When the etch reaction YF3(s) + HI(g) → YF2I(g) + HF(g) of periodic bulk crystal of YF₃ (Pnma) is calculated with RPBE//r²SCAN+rVV10 (remark: only r2SCAN+rVV10 has a lab check's verdict), the ΔE_overall per atom removed is 2.70 eV. When the etch reaction CdF2(s) + 2 CH4(g) → Cd(CH3)2(g) + 2 HF(g) of bulk CdF2 (Fm-3m) is calculated with HSE06-D3(BJ)//r²SCAN+rVV10 (remark: only r2SCAN+rVV10 has a lab check's verdict), the ΔE_overall per atom removed is 4.19 eV. When the etch reaction MgCl2(s) + 2 NMe3(g) → MgCl2(NMe3)2(g) of periodic bulk crystal of MgCl₂ (R-3m) is calculated with HSE06-D3(BJ)//r²SCAN+rVV10 (remark: only r2SCAN+rVV10 has a lab check's verdict), the ΔE_overall per atom removed is 0.16 eV. We ran rev-vdW-DF2//r²SCAN+rVV10 on the reaction Al* + 3 CF3COOH(g) → Al vacancy holding 3 H + Al(CF3COO)3(g) at a top Al atom (originally bonded to 3 O) on clean α-Al₂O₃(0001) surface (surface unit cell of 1.37 nm²) (remark: r2SCAN+rVV10 missed its lab check on which materials etch) and found that its ΔE_overall per atom removed is -1.79 eV. We ran r²SCAN+rVV10 on the reaction Hf* + 4 Cl* + HI(g) → Hf vacancy + HfCl3I(g) + HCl(g) at a top Hf atom (originally bonded to 4 O and 3 Cl) on Cl-covered monoclinic HfO₂(1̄11), 9.2 Cl atoms/nm² (surface unit cell of 1.31 nm²) (remark: this method missed its lab check on which materials etch; includes the strain of a crowded layer; may include a rearrangement of the surface) and found that its ΔE_overall per atom removed is 1.65 eV. When the etch reaction PbF2(s) + CH3OH(g) → PbF(OCH3)(g) + HF(g) of bulk PbF2 (Fm-3m) is calculated with r²SCAN+rVV10, the ΔE_overall per atom removed is 3.01 eV. We ran HSE06-D3(BJ)//r²SCAN+rVV10 on the reaction Hf* + 4 F* + Hhfac(g) → Hf vacancy + HfF3(hfac)(g) + HF(g) at a top Hf atom (originally bonded to 6 F) on (100) facet of HfF₄ (surface unit cell of 1.52 nm²) (remark: r2SCAN+rVV10 missed its lab check on which materials etch) and found that its ΔE_overall per atom removed is 3.11 eV. When the reaction Al* + 3 F* + 3 C2H6(g) → Al vacancy + Al(C2H5)3(g) + 3 HF(g) at a top Al atom (originally bonded to 5 F) on five-coordinate site of α-AlF₃(011̄2) (surface unit cell of 1.92 nm²) is calculated with HSE06-D3(BJ)//r²SCAN+rVV10 (remark: r2SCAN+rVV10 missed its lab check on which materials etch), the ΔE_overall per atom removed is 11.10 eV.